{"compound": "CSi2O6", "space_group": "C222", "method": "DFT-LDA", "me* [mₑ]": 0.55}
{"compound": "NbTaLi2O6", "space_group": "R3", "system": "-1.5% biaxial strain in the (11-20) plane", "method": "vdW-DF-cx", "me* [mₑ]": 1.01}
{"compound": "Ga5P4As", "space_group": "Cm", "method": "SCAN", "remark": "doubtful", "me* [mₑ]": 0.30}
{"compound": "AlScY2N4", "space_group": "R-3m", "method": "TPSS", "remark": "doubtful: the gap is so narrow that the bands may be inverted", "me* [mₑ]": 0.24}
{"compound": "Cu4In3AlO8", "space_group": "C2/m", "system": "+1.5% biaxial strain in the (001) plane", "method": "vdW-DF-cx", "me* [mₑ]": 0.46}
{"compound": "ZrCuLiS3", "space_group": "Cmcm", "method": "DFT-LDA", "me* [mₑ]": 0.49}
{"compound": "InSc6YN8", "space_group": "C2/m", "method": "DFT (PBE)", "me* [mₑ]": 0.28}
{"compound": "Sc3GaCdZnO8", "space_group": "R3m", "system": "on the lattice of ZnCdGaAl3O8", "method": "DFT (PBEsol)", "me* [mₑ]": 0.38}
{"compound": "Se", "space_group": "P3121", "method": "r²SCAN+D3(BJ)", "remark": "doubtful: it relaxed to a cell whose proportions differ from the given one's by over 8%", "me* [mₑ]": 0.21}
{"compound": "MoW3S2Se6", "space_group": "P3m1", "system": "-1.6% biaxial strain in the (0001) plane", "method": "PBE+D3(BJ)", "me* [mₑ]": 0.62}
{"compound": "ZnPbSSe", "space_group": "R3m", "method": "DFT (PBEsol)", "me* [mₑ]": 0.46}
{"compound": "InCd2AgS4", "space_group": "Pmn21", "method": "DFT (PBEsol)", "me* [mₑ]": 0.10}
{"compound": "Ge3Si5", "space_group": "Cm", "method": "DFT-LDA", "remark": "doubtful: the gap is so narrow that the bands may be inverted", "me* [mₑ]": 0.28}
{"compound": "AlIn2ScN4", "space_group": "Fmmm", "method": "DFT (PBE)", "me* [mₑ]": 0.14}
{"compound": "Ge2NCl", "space_group": "Pmn21", "method": "GLLB-SC", "me* [mₑ]": 0.41}
{"compound": "Sn3N4", "space_group": "P31c", "method": "DFT-LDA", "remark": "doubtful: the gap is so narrow that the bands may be inverted", "me* [mₑ]": 0.10}
{"compound": "Ga6ZnSiN8", "space_group": "P-42m", "method": "DFT (PBEsol)", "me* [mₑ]": 0.19}
{"compound": "ZnCd2MgSe4", "space_group": "I-4", "method": "GLLB-SC", "me* [mₑ]": 0.15}
{"compound": "cubic perovskite AlYO3", "system": "at 2.5 GPa", "method": "DFT (PBE)", "me* [mₑ]": 0.45}
{"compound": "AlGa3InAs5", "space_group": "C2", "system": "C2 order with 50% unlike pairs", "method": "DFT-LDA", "me* [mₑ]": 0.02}
{"compound": "Mg4As2Te", "space_group": "P-6m2", "method": "r2SCAN meta-GGA", "me* [mₑ]": 0.16}
{"compound": "Ti2CaBaO6", "space_group": "P4/mmm", "system": "+2% uniaxial strain along [001]", "method": "PW91", "me* [mₑ]": 0.55}
{"compound": "Ga2SeS", "space_group": "P63mc", "system": "-0.75% biaxial strain in the (0001) plane", "method": "revPBE+D3", "me* [mₑ]": 0.16}
{"compound": "rock-salt AgBr", "space_group": "Fm-3m", "system": "+1% biaxial strain in the (111) plane, other dimensions held", "experimental value": "unstrained AgBr (Fm-3m): electron mass = 0.289 m_e (polaron mass, low temperature, cyclotron resonance)", "method": "r2SCAN meta-GGA", "me* [mₑ]": 0.22}